Crystal & Space group & System & Functional & Median mean free path Λ of thermal energy carriers [nm] & v$_{median}$ of heat-carrying phonons [km/s] & Median τ$_{ph}$ (heat carriers) [ps] \\
\hline
SrLaAl3O7 & Cmm2 & at 600 K & r²SCAN & 13 & 3.0 & 3.4 \\